Simulation summary

- GaN, In-Mn pair (In_Ga–Mn_Ga), charge -1, spin 5/2, about Cs symmetry, nucleus: Ga with 4 N at 1.90 to 1.96 Å, 3.16 Å from the atom with the most spin, mean of 2 alike: hybrid DFT (HSE06) ⁶⁹Ga quadrupole coupling constant -12.8 MHz, electric field gradient asymmetry parameter 0.23, spin density integrated over the atom's Voronoi cell 0.011 electrons, atomic s spin population ρ_s (PAW sphere) 0.002 electrons, N_p↑ − N_p↓ in the atom's PAW sphere 0.003 electrons, integrated d spin density inside the atomic PAW sphere 0.003 electrons